Crystal	Symmetry	Case	Method	Remark	Result
D022 tantalum trialuminide	-	point defect In_{Ta}, 1 in 9	OFR2	-	DOS within ~0.4 eV of EF 0.263 states/eV per atom
Pd4NiAl5	#123	point defect Fe_{Al} (site 1 of 3), 1 in 20	PBEsol	-	DOS within ~0.4 eV of EF 0.417 states/eV per atom; electron spin polarization in an energy window around EF -14.56 %; total spin moment ms of the cell 3.213 Bohr magnetons; highest spin magnetic moment among all atomic sites 3.024 Bohr magnetons
Mg3In	#194	neutral point defect v_{Mg}, 24-atom cell	LDA	-	DOS within ~0.4 eV of EF 0.381 states/eV per atom
Sc3Ir2CoSn3	#189	neutral point defect Sn_{Ir}, 27-atom cell	r²SCAN+rVV10	doubtful	DOS within ~0.4 eV of EF 0.251 states/eV per atom
HfRu2Ge	#225	-	r²SCAN+rVV10	-	DOS within ~0.4 eV of EF 0.169 states/eV per atom
TiMo8	#139	neutral point defect H_{i}, 27-atom cell	PBEsol	-	DOS within ~0.4 eV of EF 0.568 states/eV per atom
iridium oxide	#136	point defect Y_{Ir}, 1 in 8	rSCAN	-	DOS within ~0.4 eV of EF 0.515 states/eV per atom
RuPt12Pd3	#123	point defect Co_{Pt} (site 3 of 5), 1 in 24	r2SCAN	-	DOS within ~0.4 eV of EF 1.326 states/eV per atom; electron spin polarization in an energy window around EF -3.03 %; highest spin magnetic moment among all atomic sites 2.368 Bohr magnetons
AgInSbS4	#74	-	HSE06	-	DOS within ~0.4 eV of EF 0.285 states/eV per atom
Hf2VN3	#164	neutral point defect Va_{N} (next to 6 Hf), 24-atom cell	HSE06	-	DOS within ~0.4 eV of EF 0.279 states/eV per atom; electron spin polarization in an energy window around EF 31.59 %; total spin moment ms of the cell 9.121 Bohr magnetons; highest spin magnetic moment among all atomic sites 2.103 Bohr magnetons
Sc2Ni4GaGe3	#115	point defect Cd_{Ga}, 1 in 4	HSE06	-	DOS within ~0.4 eV of EF 0.451 states/eV per atom
MgIr2	#194	neutral point defect Mg_{Ir} (6-fold site), 36-atom cell	r²SCAN+D3(BJ)-ATM	-	DOS within ~0.4 eV of EF 0.659 states/eV per atom
Ti13Si3	Pmm2	neutral Ti vacancy (site 7 of 9), 32-atom cell	HSE03	-	DOS within ~0.4 eV of EF 0.774 states/eV per atom
2H-tantalum disulfide	-	point defect O_{S}, 1 in 16	HSE06+D3(BJ)	doubtful: the cells may differ in a second way, such as a distortion that only some of them made, so their differences needn't come from the stated change	DOS within ~0.4 eV of EF 0.447 states/eV per atom
ordered Zr3In0.25Al0.75	#123	neutral point defect v_{Zr} (site 3 of 5), 32-atom cell	PBEsol	-	DOS within ~0.4 eV of EF 0.904 states/eV per atom
Al4NAs3	#5	neutral point defect Al_{i}, 48-atom cell	HLE17	-	DOS within ~0.4 eV of EF 0.064 states/eV per atom
CoAgCu3	#107	-	r2SCAN	-	DOS within ~0.4 eV of EF 0.451 states/eV per atom; electron spin polarization in an energy window around EF -42.50 %; highest spin magnetic moment among all atomic sites 1.937 Bohr magnetons
NiIn2Te4	#82	point defect Sb_{Te}, 1 in 20	optPBE-vdW	-	DOS within ~0.4 eV of EF 0.710 states/eV per atom
D1a WNi4	-	point defect Mo_{W}, 16.7% Mo	HSEsol	-	DOS within ~0.4 eV of EF 0.539 states/eV per atom
D019 Mg3Y	-	neutral point defect Mg_{Y}, 24-atom cell	HSE06	-	DOS within ~0.4 eV of EF 0.573 states/eV per atom
Hf2VGe2	#127	-	HSE06	-	DOS within ~0.4 eV of EF 0.405 states/eV per atom; elastic modulus C11 -175.9 GPa; elastic modulus C12 558.0 GPa; elastic modulus C13 102.1 GPa; elastic modulus C33 256.3 GPa; elastic modulus C44 126.2 GPa
NbIr	#123	-	vdW-DF-cx	-	DOS within ~0.4 eV of EF 0.817 states/eV per atom
Ba3Pt4Zn7	#2	neutral point defect Zn_{Pt} (7-fold site), 28-atom cell	PBEsol	-	DOS within ~0.4 eV of EF 0.450 states/eV per atom
YMo2Si2C	#123	point defect Ga_{Si}, 1 in 16	PBEsol	-	DOS within ~0.4 eV of EF 0.525 states/eV per atom